Calculated properties

Task: estimate the r2SCAN meta-GGA result for Si on C's site next to vanadium (V, which isn't a vacancy) on Si's site in 4H-SiC (P63mc) (4H polytype, charge +2, Cs symmetry, atom: the defect's Si, with 3 C and 1 V as neighbours).
Answer: Einstein wavenumber ν̃_E in the stiffest direction with the remaining atoms held fixed 675 1/cm, middle principal Einstein frequency of the atom with the rest of the lattice held fixed 412 1/cm and single-atom vibrational frequency in the softest direction with all other atoms frozen 320 1/cm

Task: estimate the r2SCAN meta-GGA result for a Si-site vacancy next to C at the Si position (V_Si–C_Si) in alpha-quartz silica (charge 0, C1 symmetry, atom: the defect's C, with 4 O as neighbours) (remark: may depend on the cell's size and k-points).
Answer: Einstein wavenumber ν̃_E in the stiffest direction with the remaining atoms held fixed 1020 1/cm, middle principal Einstein frequency of the atom with the rest of the lattice held fixed 970 1/cm and single-atom vibrational frequency in the softest direction with all other atoms frozen 863 1/cm

Task: estimate the r2SCAN meta-GGA result for a H interstitial next to a substitutional Al dopant (H_i–Al_Si) in diamond cubic silicon (#227) (charge 0, Cs symmetry, atom: the defect's H, with 1 Si and 1 Al as neighbours).
Answer: Einstein wavenumber ν̃_E in the stiffest direction with the remaining atoms held fixed 2222 1/cm, middle principal Einstein frequency of the atom with the rest of the lattice held fixed 699 1/cm and single-atom vibrational frequency in the softest direction with all other atoms frozen 343 1/cm